Computed values

crystal  space group  system  method  remark  result
α-cristobalite SiO2(101) with 4.9 single silanols per nm²  -  reaction O-SiMe2(NMe2)* + N2O → O-SiMe(NMe2)(OMe)* + N2 (oxidant's insertion; following O-H* + SiMe2(NMe2)2 → O-SiMe2(NMe2)* + HNMe2; the grafted Si is bonded to one O of the surface), 1.63 nm² cell  HSE06-D3(BJ)//r2SCAN+rVV10  not checked against measurements  pre-reaction adsorption energy, negative when bound -0.28 eV; energy of the separated products relative to the separated reactants -3.00 eV; reaction energy at the most stable site found, from separated reactants to separated products -3.13 eV; reaction energy from separated reactants to adsorbed products, before desorption -3.17 eV; ΔE_des of the gaseous product 0.18 eV
SiO₂ on polar 4H-SiC surfaces  -  Si atom (bonded to 1 F at 1.59 Å and 3 C at 1.86 to 1.89 Å; bonded to the added F; 0.8 Å into the 4H-SiC from the interface at the Si face (0001) of 4H-SiC) at a Si dangling bond (backed by three C) with added F (charge 0; 0.1 Å into the 4H-SiC from the interface at the Si face (0001) of 4H-SiC) in a stack  r2SCAN ΔSCF on HSE06 geometries  atoms' shifts narrowly missed their lab check; one small model of the interface; the frozen core made Si's shifts 12% too large in test molecules  Si 2p core-level shift relative to the same atom in the defect-free structure 1.02 eV
P–O bond cleavage in PO(OH)₂-OPO(OH)₂ (a cluster model of phosphosilicate glass) by HF₂⁻ in aqueous solution  -  3 additional explicit water molecules, 1 M etchant, associative mechanism  r2SCAN-D4/SMD//B3LYP-D4  this method missed its lab check  largest free energy barrier at 25 °C measured from the reactants or any preceding minimum 91.6 kJ mol⁻¹; log10 of the per-bond transition state theory rate in s⁻¹ at 25 °C in 1 M etchant -3.3
a-InGaZnO₄ cooled at a rate of 270 × 10¹² K/s  -  O atom (bonded to 2 Ga and 2 Zn; 2.52 Å from the defect) at interstitial H (charge -1; as H on metal; nearest metals Ga at 1.7 Å, In at 2.3 Å, Ga at 2.5 Å, Ga at 2.6 Å and Zn at 3.1 Å)  HSE06 on r2SCAN geometries  such values missed their lab check; a learned potential made the glass; usually not the lowest form at this charge  ¹⁷O NMR quadrupolar coupling parameter C_Q 3.88 MHz
single Cl atom inserted into amorphous Ta₄N₅  -  mean over sampled cells, zero-point vibrations neglected  r²SCAN  not checked against measurements; a most stable site has a host atom moved to another place, and a lower one may have been missed; the glass itself settled at a site, which makes this unsure; a learned potential made the glass  absorption energy per atom at the most stable site relative to Cl₂ gas -0.72 eV
bare Ru(0001)  -  surface Ru atom (bonded to 9 Ru, and to N and Zr of the adsorbate; 0.2 Å above the adsorbate-free surface's top heavy atom) beside intact adsorbed Zr(NMe2)4, coverage 0.99 per nm²  r2SCAN+rVV10  -  shortest Ru–Ru bond length 2.63 Å; largest bond length d(Ru–Ru) 2.88 Å; d(Ru–N_ads) 2.23 Å; d(Ru–Zr_ads) 2.86 Å
HCO on the Mo/Si-terminated (110) surface of tetragonal MoSi₂  -  -  RPBE//rev-vdW-DF2  the same calculation in rev-vdW-DF2 missed its lab check  ΔE_f (vs. CH₄(g), H₂O(g), H₂(g)) 1.45 eV
monoclinic HfO₂  P2₁/c, #14  F(O)-Al(Hf) complex, charge +1, spin 1/2, on the O site with 3 Hf at a mean 2.08 Å, about C1 symmetry, nucleus: Hf with 7 O at 2.02 to 2.28 Å, 2.12 Å from the atom with the most spin  DD-PBE0 on HSE06 geometries  a lower, rearranged state exists; the isotropic part lacks core polarization  A_iso(¹⁷⁷Hf) -21.7 MHz; ¹⁷⁷Hf dipolar HFC A_dip (A∥ = A_iso + 2A_dip) -0.78 MHz
Si  -  Irᵢ, in the q = -1 charge state  r²SCAN  such values missed their lab check; one k-point can split like atoms by about 0.3 eV; the frozen core may make Si's shifts 10 to 20% too large  initial-state Si 2p core-level binding energy shift relative to the pristine crystal for an atom 4.4 Å from the defect center -0.29 eV
monoclinic (P21/c) ZrO2 with La on 6.25% of the cation sites, Gd on 6.25% of the cation sites and compensating vacancies on 3.12% of the O sites  -  stress-free, one quasi-random Zr28La2Gd2O62 cell  LDA  not checked against measurements  orientationally averaged ε_∞ 5.18
dication [Ru(C₇H₆N₂)(OH)(H₂O)₄]²⁺ in water  -  octahedral, doublet, ligand bound by 1 ring N, protonated at ring N; ligand, in any protonation state: benzimidazole  ωB97M-V/SMD//B3LYP-D4 with no outer waters  -  Ru–N(ring) WBI 0.51; WBI(Ru–OH) 0.79; minimum Ru–water Wiberg bond order 0.27; highest Wiberg bond index (WBI) between Ru and a coordinated water molecule 0.32
gas-phase dissociation Ru(allyl)2(cod) → Ru(allyl)2 + cod  -  cod: 1,5-cyclooctadiene  ωB97M-V//ωB97X-D3(BJ)  not checked against measurements; a ground state's spin is unsure  0 K bond dissociation energy 2.33 eV
wurtzite Zn₀.₆₇Mg₀.₃₃O(0001) film sandwiched between two Ir(111) electrodes under short-circuit boundary conditions  -  thickness 8 cation layers, zigzag-chain ordering of the minority cation, fcc-Ir strained to the film's in-plane lattice, single domain, abrupt interfaces, P pointing from the first layer to the last  r2SCAN+rVV10  not checked against measurements  LDOS at E_F (cation plane 7) 0.0095 per eV per cation; LDOS at E_F (cation plane 8) 0.049 per eV per cation
4H-SiC  -  Hᵢ-O(C) complex, global-minimum configuration found for each charge state  HSE  it may have changed its form; not checked against measurements  E_form(ε_biax = +2%) − E_form(ε_biax = 0), (001) plane, q = +1, E_F = E_V -217 meV
amorphous In2O3  -  O atom (bonded to 3 In; 3.45 Å from the defect) at an O vacancy holding two H (charge +2; as one H on metal and a hydroxyl; the missing O was bonded to 4 In; nearest metals In at 2.1 Å, In at 2.5 Å, In at 2.8 Å, In at 2.9 Å and In at 3.5 Å)  LAK on r2SCAN geometries  such values missed their lab check; a learned potential made the glass  ¹⁷O NMR quadrupolar coupling parameter C_Q 4.50 MHz
amorphous Al2O3  -  one N2 molecule  transition-state theory on r2SCAN+rVV10  not checked against measurements; a learned potential made the glass; for the intact gas, which may also react with the glass; uncertain by an order of magnitude or more; a real film may be far more permeable; in some cells a lower path may be missing, or the gas is partly an ion, which semilocal DFT favours, or one of the path's saddles is unconfirmed, so the barrier may be too low, or the gas only turns or shifts at the saddle  log10 of the permeation coefficient in mol/(m·s·Pa) (low-pressure limit, 25 °C, median of 5 cells) -102.5; log10 of the permeation coefficient in mol/(m·s·Pa) (low-pressure limit, 200 °C, median of 5 cells) -70.6; log10 of the permeation coefficient in mol/(m·s·Pa) (low-pressure limit, 400 °C, median of 5 cells) -54.4
P21/c ZrO₂ co-doped with 12.5% La and 6.25% Ce on the cation sublattice, charge-compensated by vacancies on 3.12% of O sites  -  cell and ions relaxed to zero stress, single Zr₂₆La₄Ce₂O₆₂ SQS cell  r2SCAN+rVV10  not checked against measurements; the polar phase is strongly distorted  relative energy (polar Pca2_1 phase = 0) 44.3 meV per formula unit
perovskite SrZrO3 with 2 Ca for Sr in 8 formula units  -  one quasi-random cell, stress-free, space group P21/m  r2SCAN+rVV10  not checked against measurements  maximum oxygen offset with respect to its site in the ideal structure 0.59 Å
the gas-phase reaction cyclo[CH(CH3)CH2CH2CH2CH2] → cyclo[C(CH3)CH2CH2CH2CH2] + H  -  -  ωB97M(2)//PBE0-D3(BJ)  not checked against measurements  ΔH_298K of reaction 397.6 kJ mol⁻¹
hexagonal TaN  P6̄m2, #187  (112̄0) cleavage, WC structure, interlayer spacing of 1.47 Å at the cut, mixed Ta/N termination on both faces  r²SCAN  r2SCAN probably overstates the clean faces' magnetism  traction at a rigid opening displacement of 1.05 Å 46.8 GPa; traction at a rigid opening displacement of 1.4 Å 19.9 GPa; traction at a rigid opening displacement of 1.9 Å 6.52 GPa; traction at a rigid opening displacement of 2.6 Å 2.20 GPa; traction at a rigid opening displacement of 3.6 Å 0.77 GPa
a-In-Zn-O (cation ratio In:Zn = 5:1)  -  In atom (bonded to 5 O; to 6 O without the defect; 2.22 Å from the defect) at an O vacancy (charge +2; the missing O was bonded to 4 In; nearest metals In at 2.1 Å, In at 2.2 Å, In at 2.4 Å, In at 2.8 Å and In at 3.6 Å)  r²SCAN  such values missed their lab check, which had only other elements; a learned potential made the glass; the sign means little, as η is near 1  ¹¹⁵In nuclear quadrupole coupling constant (C_Q) -236 MHz; asymmetry η_Q of the quadrupole coupling tensor 0.95
amorphous In-Ga-Zn oxide (In:Ga:Zn = 2:1:1)  -  O atom (bonded to 1 In and 2 Ga; 2.95 Å from the defect) at an O vacancy holding one H (charge +1; as H on metal; the missing O was bonded to 1 In, 1 Ga and 1 Zn; nearest metals Ga at 1.7 Å, Zn at 2.1 Å, In at 2.1 Å, In at 3.6 Å and In at 3.8 Å)  r²SCAN  such values missed their lab check; a learned potential made the glass  ¹⁷O NMR quadrupolar coupling parameter C_Q 4.72 MHz; asymmetry η_Q of the quadrupole coupling tensor 0.60
surface reaction cyclo[C(CHCH₂)CHCHCHCH](ads) → cyclo[C(CHCH)CHCHCHCH](ads) + H(ads) on Mo(110)  -  -  rev-vdW-DF2  not checked against measurements  energy of reaction with all species adsorbed separately -0.38 eV
interstitial C at the coincidence interface of Al3Sc(111) with Ta-terminated WC-type TaN(0001)  -  one solute atom per 0.87 nm², matched at 1:4 surface cells, rotated by 0°, TaN strained by -1.6% and -1.6%  r²SCAN  not checked against measurements; an idealized interface, with no sites tried inside the TaN; a lower, rearranged form isn't counted; the host has moments that may be an artifact; the conductor would break within itself first  E_FS^seg, bulk Al₃Sc interstitial site to Al₃Sc fracture surface (negative if bound) -0.65 eV